Pd2Si (space group P-62m), interstitial B, under 1 bar each of B2H6 and H2, if no compound forms
functional: PBEsol on rescaled r²SCAN geometries
remark: not checked against measurements
log10 of the solubility in B atoms per host atom (100 °C): -6.5